Computed values

gas-phase dissociative electron attachment e⁻ + LaH(OMe)2 → La(OMe)2⁻ + H
functional: PBE0-D3(BJ)//ωB97X-D3(BJ)
remark: not checked against measurements
0 K thermochemical threshold energy: 2.08 eV

the gas-phase ion-pair formation e⁻ + Mo(EtCp)(NO) → Mo(EtCp)⁺ (rearranged) + NO⁻ + e⁻
functional: r2SCAN-D4//ωB97X-D3(BJ)
remark: not checked against measurements; a ground state's spin is unsure
0 K thermochemical threshold energy: 9.24 eV

electron-impact ion-pair formation from gas-phase AsOF2 giving AsOF⁺ and F⁻
functional: ωB97M-V//ωB97X-D3(BJ)
remark: not checked against measurements
0 K thermochemical threshold energy: 10.33 eV

gas-phase dissociative ionization e⁻ + Rh(hfac)(C2H4) → Rh(C2H4) + hfac⁺ (rearranged) + 2 e⁻, hfac: hexafluoroacetylacetonato
functional: r2SCAN-D4//ωB97X-D3(BJ)
remark: not checked against measurements
0 K thermochemical threshold energy: 14.03 eV

gas-phase dissociative ionization e⁻ + AlMe2(PH3) → AlMe2⁺ + PH3 + 2 e⁻
functional: PBE0-D3(BJ)//ωB97X-D3(BJ)
remark: not checked against measurements
0 K thermochemical threshold energy: 6.70 eV

dissociative electron attachment to gas-phase CoCl3 yielding Cl⁻ and CoCl2
functional: CCSD(T)//ωB97X-D3(BJ)
remark: not checked against measurements
0 K thermochemical threshold energy: -1.70 eV

the gas-phase ion-pair formation e⁻ + Rh(C5Me5)(cod) → Rh(cod)⁺ + C5Me5⁻ + e⁻, cod: 1,5-cyclooctadiene
functional: B2GP-PLYP-D3(BJ)//ωB97X-D3(BJ)
remark: not checked against measurements
0 K thermochemical threshold energy: 9.09 eV

dissociative electron attachment to gas-phase MoF3Cl2 yielding F⁻ and MoF2Cl2
functional: r2SCAN-D4//ωB97X-D3(BJ)
remark: not checked against measurements
0 K thermochemical threshold energy: 0.70 eV

the gas-phase dissociative electron attachment e⁻ + IrF2Cl2 → IrFCl2⁻ + F
functional: PBE0-D3(BJ)//ωB97X-D3(BJ)
remark: not checked against measurements
0 K thermochemical threshold energy: 0.22 eV

gas-phase reaction e + AlH2(NH3) → AlH(NH3) + H⁺ + 2e
functional: r2SCAN-D4//ωB97X-D3(BJ)
remark: not checked against measurements
0 K thermochemical threshold energy: 16.35 eV

dissociative electron attachment to gas-phase GeH2(C2H4) yielding H⁻ and GeH(C2H4)
functional: CCSD(T)//ωB97X-D3(BJ)
remark: not checked against measurements
0 K thermochemical threshold energy: 2.21 eV

gas-phase dissociative electron attachment e⁻ + Al(acac) → Al + acac⁻, acac: acetylacetonato
functional: r2SCAN-D4//ωB97X-D3(BJ)
remark: not checked against measurements
0 K thermochemical threshold energy: 2.37 eV

B⁻ production from gas-phase BH by electron attachment with H atom loss
functional: ωB97M-V//ωB97X-D3(BJ)
remark: not checked against measurements
0 K thermochemical threshold energy: 3.22 eV

O atom elimination from TiOBr upon gas-phase electron capture to leave the TiBr⁻ anion
functional: CCSD(T)//ωB97X-D3(BJ)
remark: not checked against measurements; some of this molecule's thresholds have a large triples correction
0 K thermochemical threshold energy: 5.91 eV

electron-impact polar dissociation of ScCl gas to Cl⁻ + Sc⁺
functional: CCSD(T)//ωB97X-D3(BJ)
remark: not checked against measurements; a ground state's spin is unsure
0 K thermochemical threshold energy: 7.57 eV

the gas-phase ion-pair formation e⁻ + Si(NH2)(OMe)3 → Si(NH2)(OMe)2⁺ + OCH3⁻ + e⁻
functional: ωB97M-V//ωB97X-D3(BJ)
remark: not checked against measurements
0 K thermochemical threshold energy: 9.54 eV